Calculated properties

1. Gd4GeO8 (Pnma), 155Gd Mössbauer spectrum: r2SCAN average isomer shift relative to the SmPd3 source 0.51 mm/s
2. Gd5CuBi3 (P63/mcm), 155Gd Mössbauer spectrum: r2SCAN+rVV10 average isomer shift relative to the SmPd3 source 0.49 mm/s
3. Cs2Gd2Se3S (P3m1), 155Gd Mössbauer spectrum: r2SCAN+rVV10 average isomer shift relative to the SmPd3 source 0.52 mm/s
4. Gd2CoSiI2 (P3m1, #156), 155Gd Mössbauer spectrum: r2SCAN+rVV10 average isomer shift relative to the SmPd3 source 0.47 mm/s
5. Gd2Co12P7 (P-6, #174), 155Gd Mössbauer spectrum: r2SCAN average isomer shift relative to the SmPd3 source 0.52 mm/s
6. Cs2Gd7SiCl18 (R-3, #148), 155Gd Mössbauer spectrum: r2SCAN+rVV10 average isomer shift relative to the SmPd3 source 0.58 mm/s
7. Gd6Al2GeS14 (P3, #143), 155Gd Mössbauer spectrum: r2SCAN average isomer shift relative to the SmPd3 source 0.58 mm/s
8. Cs2Gd6N2Te7 (C2/m, #12), 155Gd Mössbauer spectrum: r2SCAN+rVV10 average isomer shift relative to the SmPd3 source 0.49 mm/s
9. GdMoO4Br (P-1, #2), 155Gd Mössbauer spectrum: r2SCAN average isomer shift relative to the SmPd3 source 0.59 mm/s
10. Gd4MgRh (F-43m, #216), 155Gd Mössbauer spectrum: r2SCAN average isomer shift relative to the SmPd3 source 0.08 mm/s
11. Gd2Zn2SbAsO2 (P4mm, #99), 155Gd Mössbauer spectrum: r2SCAN average isomer shift relative to the SmPd3 source 0.54 mm/s
12. Gd3Ru4Si12 (Cmce, #64), 155Gd Mössbauer spectrum: r2SCAN average isomer shift relative to the SmPd3 source 0.53 mm/s
13. LaGd3O4Br4 (Amm2, #38), 155Gd Mössbauer spectrum: r2SCAN+rVV10 average isomer shift relative to the SmPd3 source 0.53 mm/s
14. Gd2OSe2 (Pnma), 155Gd Mössbauer spectrum: r2SCAN average isomer shift relative to the SmPd3 source 0.53 mm/s
15. Gd4O4Se3 (Amm2, #38), 155Gd Mössbauer spectrum: r2SCAN average isomer shift relative to the SmPd3 source 0.53 mm/s
16. Gd5Pt3 (P63/mcm, #193), 155Gd Mössbauer spectrum: r2SCAN average isomer shift relative to the SmPd3 source 0.08 mm/s
17. dhcp Gd, 155Gd Mössbauer spectrum: r2SCAN average isomer shift relative to the SmPd3 source 0.08 mm/s
18. CeGd3S4 (C2/m), 155Gd Mössbauer spectrum: r2SCAN average isomer shift relative to the SmPd3 source 0.71 mm/s
19. Gd16Ir4In4O (F-43m, #216), 155Gd Mössbauer spectrum: r2SCAN average isomer shift relative to the SmPd3 source 0.17 mm/s
20. K2Na2Gd4Nb2O13 (C2/c), 155Gd Mössbauer spectrum: r2SCAN average isomer shift relative to the SmPd3 source 0.55 mm/s
21. Gd2H2I3Br (P3m1), 155Gd Mössbauer spectrum: r2SCAN+rVV10 average isomer shift relative to the SmPd3 source 0.63 mm/s
22. Gd3NbO7 (Pc, #7), 155Gd Mössbauer spectrum: r2SCAN average isomer shift relative to the SmPd3 source 0.50 mm/s